First-principles data

- [Ru(NH$_{3}$)$_{3}$(H$_{2}$O)$_{4}$]⁴⁺ in aqueous solution, capped trigonal prismatic, spin multiplicity 1: ωB97M-V/SMD//B3LYP-D4 with no outer waters q$_{IAO}$(Ru) 1.48 e, mean IAO partial charge per coordinated ammonia molecule 0.48 e, average IAO charge per water ligand 0.27 e, max q$_{IAO}$(H) 0.465 e